Within r2SCAN meta-GGA, B2 OsZr is found to have a DOS within ~0.2 eV of E_F of 0.171 states/eV per atom and an average Fermi velocity of 9.708 10⁵ m/s.
Within DFT (PBEsol), Al incorporated on the Zn sublattice in ZnCdAsI (#160) (1 in 7) is found to have an a-axis lattice constant of 4.448 Å, an average distance from the dopant atom to the nearest neighboring atom of 2.379 Å and a volumetric strain based on volume per atom of 0.726 %.